First-principles data

Formula & Case & Method & Remark & Result \\
\hline
a-Si3N4 with 4.3 NH2/nm² and 4.3 NH/nm² & reaction NH2* + BuNH2 → C4H10N* + NH3 (BuNH2 = butylamine), 1.16 nm² cell, gas at 10 Pa & transition-state theory on rev-vdW-DF2//r²SCAN+rVV10 & this method missed its lab check on sticking probabilities; a higher saddle may lie on the way; its edge-sharing tetrahedra may be unusually reactive; one patch of a glass that a learned potential made; the slab has a lower form; with estimated vibrations & log10 of the rate constant of the reaction from the adsorbed state in s⁻¹ (250 °C) -2.5 \\
methylated amorphous SiO2 (a model of SiOCH), with 2.8 Si-CH3 and 1.4 OH per nm² & reaction [C2H3O2]* + Ru(tmm)(CO)3 → [C2H3O2]Ru(tmm)(CO)2* + CO (Ru(tmm)(CO)3 = tricarbonyl(trimethylenemethane)ruthenium) at a full inhibitor layer of acetic acid (bound by AcOH + OH* → C2H3O2* + H2O; 0.7 per nm²), 1.45 nm² cell, gas at 10 Pa & transition-state theory on rev-vdW-DF2//r²SCAN+rVV10 & not checked against measurements; an unconfirmed saddle; one patch of a glass that a learned potential made; the slab may have a lower form; with estimated vibrations & log10 of the rate constant of the reaction from the adsorbed state in s⁻¹ (250 °C) -6.4 \\
amorphous HfO2 with 6.7 OH per nm² & reaction MoO2Cl2 → MoO2Cl* + Cl* at a full inhibitor layer of acetylacetone (enol) (bound by Hacac + OH* → C5H7O2* + H2O; 3.3 per nm²), 1.19 nm² cell, gas at 10 Pa & transition-state theory on rev-vdW-DF2//r²SCAN+rVV10 & not checked against measurements; from a constrained structure, not a true saddle; one patch of a glass that a learned potential made; the top may be a constrained point on the way into the layer; with estimated vibrations & log10 of the rate constant of the reaction from the adsorbed state in s⁻¹ (400 °C) 4.2 \\
clean Mo(110) & reaction [C6H17N2Si]* + Mo(PhEt)2 → [C6H17N2Si]Mo(PhEt)* + PhEt (Mo(PhEt)2 = bis(ethylbenzene)molybdenum) at a full inhibitor layer of bis(dimethylamino)dimethylsilane (bound by SiMe2(NMe2)2 → SiC6H17N2* + ½ H2; 2.0 per nm²), 1.54 nm² cell, gas at 10 Pa & transition-state theory on rev-vdW-DF2//r²SCAN+rVV10 & not checked against measurements; an unconfirmed saddle; with estimated vibrations & log10 of the rate constant of the reaction from the adsorbed state in s⁻¹ (250 °C) -9.3 \\